Calculated properties

## Ga$_2$YZn$_4$ (space group Cmmm, orthorhombic), (100)-oriented surface, 10.1 Å slab
DFT (r2SCAN) results
average nearest-neighbour interatomic distance: 2.597 Å
film thickness t from the outermost nuclear positions: 8.537 Å
shortest interatomic distance d$_{min}$: 2.399 Å

## AgBiSF2 (space group Cmcm), (110) surface, 11.0 Å film
hybrid DFT (HSE06) results
average nearest-neighbour interatomic distance: 2.286 Å
film thickness t from the outermost nuclear positions: 9.989 Å
shortest interatomic distance d$_{min}$: 2.173 Å

## Al$_3$Pt$_2$Rh, (110)-oriented slab, approximately 8 Å thick, with Ru on the outermost Al sites
DFT-PBEsol results
average nearest-neighbour interatomic distance: 2.508 Å
geometric thickness (center to center of the outermost atoms): 6.855 Å
first-neighbor distance from a substitutional site to the film's host atoms: 2.482 Å

## CaInMg (space group P4/nmm, tetragonal), (100)-oriented surface, 8.9 Å slab
DFT (r2SCAN) results
average nearest-neighbour interatomic distance: 3.063 Å
film thickness t from the outermost nuclear positions: 6.536 Å
shortest interatomic distance d$_{min}$: 2.969 Å

## PdTa (space group P4/nmm, tetragonal), (110)-oriented surface, 9.3 Å slab
DFT (r2SCAN) results
average nearest-neighbour interatomic distance: 2.624 Å
film thickness t from the outermost nuclear positions: 6.961 Å
shortest interatomic distance d$_{min}$: 2.618 Å

## Co$_3$IrNi (space group R3m, rhombohedral), (11$\bar{2}$0)-oriented surface, 7.7 Å slab
DFT-PBEsol results
average nearest-neighbour interatomic distance: 2.374 Å
film thickness t from the outermost nuclear positions: 6.472 Å
shortest interatomic distance d$_{min}$: 2.312 Å

## RhNbSe2Te2 (space group Pm), sheet, 1 layer
r2SCAN+D3(BJ) results
average nearest-neighbour interatomic distance: 2.575 Å
geometric thickness (center to center of the outermost atoms): 3.689 Å
a-axis length: 3.565 Å
unit-cell parameter b: 6.180 Å

## B$_4$Zr$_3$ (space group Immm, orthorhombic), (010)-oriented surface, 8.8 Å slab
DFT (r2SCAN) results
average nearest-neighbour interatomic distance: 2.110 Å
film thickness t from the outermost nuclear positions: 7.082 Å
shortest interatomic distance d$_{min}$: 1.820 Å

## CuClI (space group P-1), (100) surface, 12.1 Å film
DFT (r2SCAN) results
average nearest-neighbour interatomic distance: 2.351 Å
film thickness t from the outermost nuclear positions: 11.22 Å
shortest interatomic distance d$_{min}$: 2.220 Å

## MgNiO3 (space group Pnma), (001) surface, 9.7 Å film
DFT (r2SCAN) results
average nearest-neighbour interatomic distance: 1.870 Å
film thickness t from the outermost nuclear positions: 8.929 Å
shortest interatomic distance d$_{min}$: 1.765 Å

## Ga2Te5 (space group Cmc21), sheet, 1 layer
HSE06+D3 results
average nearest-neighbour interatomic distance: 2.657 Å
geometric thickness (center to center of the outermost atoms): 4.028 Å
a-axis length: 4.149 Å
unit-cell parameter b: 16.20 Å

## CoPt (space group I4$_1$/amd, tetragonal), (001)-oriented surface, 9.4 Å slab
DFT-PBEsol results
average nearest-neighbour interatomic distance: 2.565 Å
film thickness t from the outermost nuclear positions: 7.511 Å
shortest interatomic distance d$_{min}$: 2.521 Å